DFT results

compound	space group	system	theory	remark	result	experiment
cubic BaSnO3	Pm-3m	In atom occupying a Sn lattice site, 1 out of 8	LDA	-	calculated maximum bandgap in the neighbourhood of the Fermi energy 0.968 eV; calculated occupied-unoccupied gap 0.000 eV	undoped BaSnO3 (perovskite, Pm-3m): band gap 3.0 eV (approximate)
AlIn	P4/mmm	-	LDA	doubtful: the cell and its end members may not have kept one structure	mixing enthalpy (reference states: In and Al, both in space group I4/mmm) 161.1 meV/atom	-
HfZrNbN3	P3m1	-	PBEsol	-	average volume per atom 11.2 Å3/atom	-
orthorhombic Co2CSe (100) surface	Pmn21	film thickness 7.0 Å	MACE-MPA-0 (machine-learned potential)	-	surface formation energy 0.62 J m⁻²	-
ScAlO3	R3c	-	PBE	-	mh* (harmonic average over directions) 1.114 m_0; VRH shear modulus G 98.06 GPa; Hill-averaged Young's modulus 248.9 GPa; second-order elastic constant C11 363.6 GPa; second-order elastic constant C12 165.0 GPa	ScAlO3 (perovskite, Pnma): shear modulus 140 GPa (isotropic aggregate)
trigonal SrAl2Si2	P-3m1	neutral Al self-interstitial, 30 atoms per supercell, pure elements as reference	PET-OMat-S (machine-learned potential)	-	formation energy E_f 0.68 eV	-
trigonal NbW2MoS8	P3m1	neutral S-site vacancy (site 5 of 8), 36 atoms per supercell, pure elements as reference	vdW-DF-cx	doubtful: it includes the strain energy of another functional's geometry	formation energy E_f 3.59 eV	-
trigonal In3Ga5Te3Se5	P3m1	-	PBE+D3(BJ)	-	calculated occupied-unoccupied gap 0.033 eV	-